DFT results

Q: What does r2SCAN give for B2 nickel beryllide?
A: The ΔEf is -0.46 eV per atom.

Q: What does r2SCAN give for Cr2Fe3GaGe (Cmmm)?
A: The ΔEf is 0.02 eV per atom.

Q: What does r2SCAN+rVV10 give for tetragonal CsMgPt5P2 (P4/mmm)?
A: The ΔEf is -0.73 eV per atom.

Task: estimate the r2SCAN result for Heusler ScCu2Al.
Answer: ΔEf -0.43 eV per atom